Compound & System & Theory & Remark & Result \\
\hline
bare anatase TiO2(101) & O atom (bonded to H and O, and to Ti of the surface; donating an H bond to O) of intact adsorbed H2O2, coverage 0.86 per nm² & PBEsol ΔSCF on r²SCAN+rVV10 geometries & not checked against measurements; less sure, as electrons probably drifted into a level that the hole pulls down & core-level O 1s binding-energy shift (relative to O bonded to H and O in gaseous H2O2) -1.13 eV \\
amorphous HfO2 with 6.7 F per nm² & Si atom (in Cl5Si2; bonded to 3 Cl and Si) of reacted Si2Cl6 (split into Cl5FSi2 (with F from the slab, on Hf) and Cl (on Hf)), coverage 0.84 per nm² & PBEsol ΔSCF on r²SCAN+rVV10 geometries & its lab check passed, but had no case like this; one small patch, and a learned potential made the glass; the surface is metastable, as it has a lower form; other products may be lower & core-level Si 2p3/2 binding energy (from the vacuum level of the adsorbate-free surface, calibrated to one measured line) 108.89 eV \\